When interstitial B in a stack of orthorhombic Hf0.5Zr0.5O2 between TiN(111) electrodes with 5.6 more O per nm² (1.6 Å from the electrode's outer plane at interface 1, 6.3×10¹³ per cm²) is calculated with PBEsol (remark: one site in one model; the defect moves or rebonds away from this site; another form of the defect shifts it differently; the oxide holds a little charge at the Fermi level; only its sign was checked against measurements), the ΔΦe, positive for increasing effective work function is 0.10 eV. When an O vacancy in an a-Ta2O5 stack contacted on both sides by TiN(001) electrodes (3.9 Å from the electrode's outer plane at interface 1, in the amorphous Ta2O5, at a site bonded to 2 Ta, 8.6×10¹³ per cm²) is calculated with HSE06 (remark: one site in one model; only its sign was checked against measurements), the ΔΦe, positive for increasing effective work function is 0.01 eV. When Cl on the O site of an amorphous Al2O3 film stacked between Ru(0001) electrodes (2.0 Å from the electrode's outer plane at interface 1, at a site bonded to 2 Al + 1 Ru, 10.5×10¹³ per cm²) is calculated with LAK (remark: one site in one model; the defect moves or rebonds away from this site; only its sign was checked against measurements), the ΔΦe, positive for increasing effective work function is -0.50 eV. When Al on Hf's site in a stack of amorphous HfO2 between TaN(001) electrodes with 4.8 more O per nm² (2.7 Å from the electrode's outer plane at interface 1, at a site bonded to 1 N + 6 O, 8.0×10¹³ per cm²) is calculated with LAK (remark: one site in one model; includes a wider rearrangement of the stack; only its sign was checked against measurements), the ΔΦe, positive for increasing effective work function is 0.11 eV. We ran r2SCAN on interstitial O in a stack of amorphous Al2O3 between Pt(111) electrodes (1.5 Å from the electrode's outer plane at interface 2, 9.9×10¹³ per cm²) (remark: one site in one model; includes a wider rearrangement of the stack; only its sign was checked against measurements) and found that its ΔΦe, positive for increasing effective work function is 0.04 eV. We ran r2SCAN on interstitial H in a stack of monoclinic HfO2(010) sandwiched between Mo(110) electrodes (1.2 Å from the electrode's outer plane at interface 1, 9.4×10¹³ per cm²) (remark: one site in one model; only its sign was checked against measurements) and found that its ΔΦe, positive for increasing effective work function is 0.00 eV. We ran LAK on interstitial nitrogen in an a-HfO2 stack contacted on both sides by Ti3AlC(001) electrodes (in the electrode's outer plane at interface 1, 7.2×10¹³ per cm²) (remark: one site in one model; only its sign was checked against measurements) and found that its ΔΦe, positive for increasing effective work function is 0.03 eV. We ran LAK on V_O defect in a stack of a-HfO2 sandwiched between W(110) electrodes (4.1 Å from the electrode's outer plane at interface 1, in the amorphous HfO2, at a site bonded to 4 Hf, 8.8×10¹³ per cm²) (remark: one site in one model; includes a wider rearrangement of the stack; only its sign was checked against measurements) and found that its ΔΦe, positive for increasing effective work function is -0.30 eV. When F interstitial in an amorphous SiO2 stack sandwiched between TiN(001) electrodes, with 1.7 more O atoms per nm² (2.0 Å from the electrode's outer plane at interface 1, 8.6×10¹³ per cm²) is calculated with LAK (remark: one site in one model; only its sign was checked against measurements), the ΔΦe, positive for increasing effective work function is 0.28 eV. We ran PBEsol on oxygen interstitial in an amorphous HfO2 capacitor stack with Ru(0001) electrodes (1.5 Å from the electrode's outer plane at interface 2, 10.5×10¹³ per cm²) (remark: one site in one model; only its sign was checked against measurements) and found that its ΔΦe, positive for increasing effective work function is 0.05 eV. When interstitial F in a stack of monoclinic HfO2(001) between TaC(001) electrodes (2.3 Å from the electrode's outer plane at interface 1, 7.5×10¹³ per cm²) is calculated with LAK (remark: one site in one model; only its sign was checked against measurements), the ΔΦe, positive for increasing effective work function is 0.19 eV. We ran r2SCAN on an O vacancy in a stack of amorphous Al2O3 between W(110) electrodes (3.7 Å from the electrode's outer plane at interface 1, in the amorphous Al2O3, at a site bonded to 3 Al, 8.8×10¹³ per cm²) (remark: one site in one model; only its sign was checked against measurements) and found that its ΔΦe, positive for increasing effective work function is 0.17 eV.